{"compound": "monoclinic hafnium oxide", "system": "yttrium-for-hafnium substitution paired with a zirconium-for-hafnium substitution, charge 0, spin 1/2, about C1 symmetry, nucleus: O with 3 Hf at 2.05 to 2.17 Å, 2.62 Å from the atom with the most spin", "method": "HSE06", "net p spin on the atom (in its PAW sphere) [electrons]": 0.078}
{"compound": "m-zirconia", "system": "germanium-for-zirconium substitution paired with a hafnium-for-zirconium substitution, charge -1, spin 1/2, about C1 symmetry, nucleus: O with 3 Zr at 2.08 to 2.19 Å, 2.57 Å from the atom with the most spin", "method": "HSE06", "remark": "this charge is never the stable one", "net p spin on the atom (in its PAW sphere) [electrons]": 0.023}
{"compound": "2H-aluminum nitride", "system": "lithium-for-aluminum substitution paired with a nitrogen vacancy, charge -2, spin 1/2, about Cs symmetry, nucleus: N with 4 Al at 1.86 to 1.94 Å, 4.79 Å from the atom with the most spin, mean of 2 alike", "method": "HSE06", "net p spin on the atom (in its PAW sphere) [electrons]": 0.024}
{"compound": "α-alumina", "space_group": "#167", "system": "lanthanum-for-aluminum substitution paired with a zirconium-for-aluminum substitution, charge -1, spin 1, about C1 symmetry, nucleus: O with 2 Al at 1.72 to 1.80 Å, 1 Zr at 2.13 Å and 1 La at 2.16 Å, 2.13 Å from the atom with the most spin", "method": "HSE06", "net p spin on the atom (in its PAW sphere) [electrons]": -0.001}
{"compound": "hexagonal gallium nitride", "system": "calcium-for-gallium substitution, charge 0, spin 1/2, about Cs symmetry, nucleus: N with 3 Ga at 1.96 to 1.98 Å and 1 Ca at 2.26 Å, with the most spin", "method": "HSE06", "net p spin on the atom (in its PAW sphere) [electrons]": 0.505}
{"compound": "HZO (HfZrO4)", "space_group": "#7", "system": "yttrium-for-zirconium substitution paired with an yttrium-for-zirconium substitution, polar orthorhombic phase, Hf and Zr in alternate (001) planes, charge -1, spin 1/2, about C1 symmetry, nucleus: O with 2 Hf at 2.10 to 2.17 Å, 1 O at 2.38 Å and 1 Y at 2.40 Å, with the most spin", "method": "HSE06", "remark": "this charge is never the stable one", "net p spin on the atom (in its PAW sphere) [electrons]": 0.568}
{"compound": "HfSiO4", "space_group": "I41/amd", "system": "Al on Si's site next to Si on Hf's site, charge -2, spin 1/2, about C1 symmetry, nucleus: O with 1 Si at 1.59 Å and 1 Hf at 2.07 Å, 2.75 Å from the atom with the most spin", "method": "HSE06", "net p spin on the atom (in its PAW sphere) [electrons]": 0.021}
{"compound": "beta-gallium oxide", "space_group": "#12", "system": "chlorine-for-oxygen substitution paired with a nitrogen-for-oxygen substitution, charge +1, spin 1/2, on the O site with 3 Ga at a mean 1.91 Å and the O site with 3 Ga at a mean 1.87 Å, about C1 symmetry, nucleus: O with 3 Ga at 1.84 to 1.97 Å, 2.67 Å from the atom with the most spin", "method": "HSE06", "net p spin on the atom (in its PAW sphere) [electrons]": 0.046}